Q: What does r2SCAN+rVV10 give for an inhibitor layer of pinacolborane (bound by HBpin + H* → BC6H12O2* + H2) on amorphous HfO2 with 6.7 OH per nm² (1.19 nm² cell, 0.8 molecules per nm²) (remark: one patch of a glass that a learned potential made; sensitive to the site)?
A: The mean surface-adsorbate B-O bond length is 1.33 Å, the average Bader partial charge of the largest surface-bound fragment of a molecule is 0.80 e and the difference in cell dipole moment, inhibited minus uninhibited surface (positive if its positive end points outward) is 0.09 e Å.